1. O vacancy in amorphous In–Zn–O with a cation ratio In:Zn of 1:3, 153-atom sample no. 2, Fermi level at the conduction band minimum, against ½O2: DD-PBE0 (remark: a learned potential made the glass; not checked against measurements) ΔEf of the most stable configuration among the sites, q = +2 2.24 eV, ΔEf of the most stable configuration among the sites, q = 0 2.69 eV
2. HF adsorbed on the Si-terminated NiSi₂(111) surface: optB88-vdW//rev-vdW-DF2 (remark: the same calculation in rev-vdW-DF2 missed its lab check on binding energies) ΔG_ads (harmonic approximation, 200 °C, 10 Pa) 0.71 eV, ΔG_ads (harmonic approximation, 300 °C, 10 Pa) 0.89 eV, ΔG_ads (harmonic approximation, 400 °C, 10 Pa) 1.07 eV
3. Ru (P6₃/mmc), F atom adsorption on the (0001) surface, unreconstructed, with the A step (close-packed, with a square microfacet), on the vicinal (01-19) surface with terraces 10.5 Å wide on average, between A and B steps in turn, one F per 8.1 Å of step, with F at the step, bonded to 2 Ru of the step's edge: PBEsol (remark: converged only to about 0.04 eV) work-function shift Δφ with respect to the clean surface 0.17 eV
4. the gas-phase ion-pair formation e⁻ + SnO(OH)2 → Sn(OH)2⁺ + O⁻ + e⁻: ωB97M-V//ωB97X-D3(BJ) (remark: not checked against measurements; unsure, as CCSD(T) disagrees) thermochemical threshold at 0 K 10.30 eV
5. α-quartz SiO₂(0001) with a geminal silanol density of 9.7 × 10^14 OH/cm², etch step (*O)2Si(OH)2 + HCl(g) → (*O)2SiCl(OH) + H2O(g) (HCl replacing OH), 1.44 nm² cell: r²SCAN+rVV10 (remark: this method missed its lab check on barriers; the saddle may be that of another motion) activation energy Ea, referenced to the adsorbed state 1.01 eV, apparent activation barrier relative to the separated reactants 0.70 eV, activation energy of the reverse reaction, measured from the adsorbed products 0.76 eV
6. (benzene)(1,3-cyclohexadiene)ruthenium adsorbed on bare Cu(111), coverage 1.14 per nm², intact: vdW-DF2 (remark: the same calculation in r2SCAN+rVV10 missed its lab check) E_ads (negative for stable adsorption) -0.55 eV
7. polar Hf₀.₅Zr₀.₅O₂ with Pca2_1 symmetry in bulk form, ordered alloy, at +2% biaxial strain in its (111) plane: r²SCAN+rVV10 (remark: not checked against measurements) spontaneous polarization normal to (111) (counted from cubic fluorite) 27.5 μC/cm²
8. NiAl (Pm3̄m), Ir_Ni center: r2SCAN (remark: not checked against measurements) E_f − E_f,min for Ir sites, Ni-rich limit bounded by zero native defect formation energy 0.00 eV, E_f − E_f,min for Ir sites, Al-rich limit bounded by zero native defect formation energy 0.00 eV, defect formation energy relative to the lowest-energy Ir site, with chemical potentials halfway between their extremes 0.00 eV
9. In-Ga-Zn oxide (amorphous, 1:2:1 metal atomic ratio), O atom (neighbours In at 2.05 Å (which has 5 O), In at 2.11 Å (5 O), In at 2.14 Å (4 O); 3.02 Å from the defect) at an O vacancy (charge 0; the missing O was bonded to 1 In and 2 Ga; nearest metals In at 1.6 Å, Ga at 1.7 Å, Ga at 2.9 Å, In at 3.1 Å and Zn at 3.4 Å): r²SCAN with a full core hole (remark: such values missed their lab check; a learned potential made the glass; includes a lasting rearrangement of the glass) O K-edge XAS onset shift vs. the same atom in the defect-free structure -0.47 eV, ΔE_centroid (O K-edge XAS, relative to the same atom without the defect) 0.18 eV
10. rocksalt MgO, (001) film at -1% biaxial strain, space group I4/mmm, pseudocubic axes a ≤ b, single domain at 0 K and fixed strain: r²SCAN+rVV10 with PBEsol's Born charges and ε∞ (remark: not checked against measurements; r2SCAN+rVV10 misses the rise in permittivity seen in real (Be,Mg)O films) out-of-plane dielectric constant between fields of ±1 MV/cm 10.3, field-induced polarization perpendicular to the film at 1 MV/cm 0.83 μC cm⁻², energy stored per unit volume at a through-thickness field of 1 MV/cm 0.41 J/cm³
11. gaseous MoMe5, name: pentamethylmolybdenum: ωB97M-V//ωB97X-D3(BJ) ΔE for cation relaxation from the neutral equilibrium structure to a rearranged structure -0.77 eV, change in anion energy upon geometry optimization from the neutral structure -0.79 eV
12. molybdenum–tungsten neutral-atom pair in isolation, lowest electronic state found, relative to the separate atoms: scalar-relativistic Hartree-Fock (remark: not checked against measurements; lacks spin-orbit coupling, which matters here) V(r = 1.1 Å) 133.8 eV, V(r = 1.2 Å) 81.26 eV, V(r = 1.3 Å) 49.33 eV, V(r = 1.4 Å) 30.01 eV, V(r = 1.5 Å) 18.55 eV, V(r = 1.6 Å) 11.70 eV
13. amorphous InGaZnO4, O atom (bonded to 1 In, 1 Ga and 1 Zn; 3.80 Å from the defect) at an O vacancy (charge +2; the missing O was bonded to 1 In, 2 Ga and 1 Zn; nearest metals Ga at 2.3 Å, In at 2.4 Å, Ga at 2.5 Å, Ga at 2.8 Å and Zn at 2.9 Å): HSE06 on r²SCAN geometries (remark: such values missed their lab check; a learned potential made the glass; the sign means little, as η is near 1) oxygen-17 quadrupolar coupling C_Q 4.65 MHz
14. gas-phase dissociative electron attachment e⁻ + AlMe(acac) → Al(acac) + CH3⁻, acac: acetylacetonato: ωB97M-V//ωB97X-D3(BJ) (remark: not checked against measurements) thermochemical threshold at 0 K 1.71 eV
15. the transition state of the gas-phase ligand exchange Rh(CH2CHCH2)(CO)2 + Si2H6 → RhH(CO)2 + CH2CHCH2SiH2SiH3, singlet path, step 1 of 2: ωB97X-D3(BJ) magnitude of ν_imag 44 cm⁻¹, d(Rh–Si) of the additional bond between the reactants 2.53 angstrom, Rh-Si MBO (additional reactant–reactant bond) 0.47, Hirshfeld partial charge summed over the first reactant's atoms 0.14 e
16. AbA-BcB-stacked parallel H-MoTe₂ bilayer, at -1% biaxial strain, sites lettered from the bottom, anions in capitals: HSE06 on r²SCAN+rVV10 geometries (remark: not checked against measurements) Ev(K) vs. top-surface vacuum level -5.167 eV, layer-resolved VBM weight (layer 1, numbered bottom to top) 1 %, layer-resolved VBM weight (layer 2, numbered bottom to top) 99 %, conduction-band minimum (CBM) located 0.60 of the way from Γ to K, measured from the upper-surface vacuum level -3.705 eV, fraction of the CBM state localized on layer 1 from the bottom 58 %, fraction of the CBM state localized on layer 2 from the bottom 42 %
17. alpha-Al₂O₃ (R3̄c), C_O center, charge -1, spin 1/2, about C2 symmetry, nucleus: O with 4 Al at 1.84 to 1.99 Å, 2.79 Å from the atom with the most spin, mean of 2 alike: r²SCAN on HSE06 geometries (remark: in a test radical the isotropic part was over 25% off the all-electron value) Fermi contact hyperfine coupling a_iso of ¹⁷O -3.94 MHz, ¹⁷O dipolar hyperfine coupling T (A∥ = a_iso + 2T) -2.00 MHz
18. Mo(CO)6 adsorbed on bare NiSi(010), in the setting Pnma, whose b is the shortest axis, coverage 0.89 per nm², intact: r²SCAN+rVV10 (remark: the thin slab distorts; the surface is metastable, as it has a lower form; at best metastable, as a reacted form is lower in r2SCAN+rVV10; a bond of the surface opens) deformation energy of the substrate 0.61 eV, adsorbate distortion energy 3.61 eV, interaction energy of adsorbate and substrate frozen in their adsorbed geometries -6.01 eV, ΔEc,nl on adsorption (nonlocal dispersion term) -0.81 eV
19. In-Ga-Zn oxide (amorphous, 3:1:2 metal atomic ratio), Zn atom (neighbours O at 1.95, 1.96, 1.98 and 2.14 Å; H at 1.73 Å; nearest metal Ga at 2.88 Å; 1.73 Å from the defect) at interstitial H (charge 0; as H on metal; nearest metals Zn at 1.7 Å, In at 2.6 Å, In at 2.7 Å, Zn at 3.0 Å and Ga at 3.0 Å): HSE06 on r²SCAN geometries (remark: a learned potential made the glass; the structure isn't a minimum in HSE06; this form is never the stable one in HSE06) integrated s spin density within the atom's PAW sphere -0.006 electrons, p-projected spin density integrated over the atomic PAW sphere 0.022 electrons, d spin density integrated over the atom's PAW sphere 0.065 electrons
20. cyclo[CH(SiCl2)CHCHCHCH] adsorbed on Ru/Si-terminated CsCl-type RuSi(110): rev-vdW-DF2 longest C-C bond length in the adsorbate 1.53 angstrom
21. gas-phase dissociative ionization e⁻ + GeEt3Cl → GeEt3 + Cl⁺ + 2 e⁻: r²SCAN-D4//ωB97X-D3(BJ) (remark: not checked against measurements) thermochemical threshold at 0 K 17.49 eV
22. 4H-SiC, Cr_Si center, on the quasi-cubic site of Si, net spin 2 μB at charge 0 and 3 μB at charge -1: HSE06 (remark: such barriers missed their lab check, and real ones can be far lower) Marcus electron-capture barrier, q = 0 0.09 eV, nonradiative hole capture barrier in the Marcus approximation, charge state -1 before capture 2.41 eV
23. tetragonal (P4mm) PbTiO₃(001) sandwiched between short-circuited Pt(001) electrodes, 21 cation planes thick, ending in PbO, fcc Pt strained to fit the film, abrupt single-domain model: RPBE on r²SCAN+rVV10 geometries (remark: the same calculation in r2SCAN+rVV10 missed its lab check; includes any change in the interface's bonding) change in electron Schottky barrier height on polarization reversal (P away from minus toward the electrode) 0.33 eV
24. Al(dmap)(CH3) adsorbed on Al-terminated θ-CuAl2(001), dmap: 1-dimethylamino-2-propoxide: rev-vdW-DF2 Al–N bond length in the adsorbate 2.12 angstrom, longest carbon-nitrogen bond length in the adsorbate 1.49 angstrom
25. beryllium–gold neutral-atom pair in isolation, lowest electronic state found, the interaction energy over the bare nuclei's repulsion: scalar-relativistic r²SCAN (remark: not checked against measurements) φ(r = 0.15 Å) 0.301, φ(r = 0.2 Å) 0.222, φ(r = 0.25 Å) 0.171, φ(r = 0.3 Å) 0.135, φ(r = 0.35 Å) 0.108, φ(r = 0.4 Å) 0.0860
26. SiCl₂I₂ adsorbed on RhSi(011) (MnP type, b < a < c setting) with Si termination: detailed balance with unit sticking on r²SCAN+rVV10//rev-vdW-DF2 (remark: the same calculation in rev-vdW-DF2 missed its lab check on binding energies) log10(kd/s⁻¹) for desorption at 200 °C 8.1, log10(kd/s⁻¹) for desorption at 300 °C 9.5, log10(kd/s⁻¹) for desorption at 400 °C 10.5
27. TaN (P6̄m2), Tiᵢ center: PBEsol on r²SCAN geometries (remark: not checked against measurements) solution energy of Ti relative to bulk Ti 10.81 eV
28. (010) 180° domain wall in orthorhombic Pca21 Hf₀.₇₅₀Ce₀.₂₅₀O₂, with the tetragonal pattern kept and the polar layers in register, one random arrangement of 216 sites: r²SCAN on r²SCAN+rVV10 geometries (remark: not checked against measurements; the walls aren't all flat) domain wall energy per unit area 76 mJ/m²
29. Zn on Al's site near the interface of amorphous Al2O3 on amorphous InGaZn4O7, 2.1 Å into the amorphous Al2O3 from interface 1, at a site bonded to 4 O: HSE06 (remark: one site in one model; shallow levels aren't counted) stable charge state q for any EF in the a-InGaZn₄O₇ gap -1 e
30. Si(001)-(2×1)-Cl surface, reaction GeH4(g) + Cl* → H* + GeH3Cl(g) (exchange with a surface group; the two bonds swap partners) at a surface Si atom, 2.36 nm² cell: rev-vdW-DF2//r²SCAN+rVV10 (remark: not checked against measurements) E_ads before reaction (negative = bound) -0.11 eV, reaction energy ΔE, separated reactants → separated products 0.24 eV, energy change from separated reactants to products still adsorbed on the surface 0.27 eV, desorption energy of the volatile product -0.03 eV
31. In-Ga-Zn oxide (amorphous, 3:2:1 metal atomic ratio), Ga atom (bonded to 4 O at 1.84 to 1.90 Å) (the higher in coupling of 2 such), defect-free, quenched sample 2: r²SCAN with semicore states (remark: such values missed their lab check; a learned potential made the glass) C_Q (e²qQ/h) of ⁷¹Ga 25.5 MHz
32. wurtzite GaN with Be on 16.7% of the cation sites and Si on 16.7% of the cation sites, stress-free, one quasi-random Ga32Be8Si8N48 cell: r²SCAN+rVV10 average Born effective charge of N perpendicular to the c axis -2.58 e, average Born effective charge of N along the c axis -2.70 e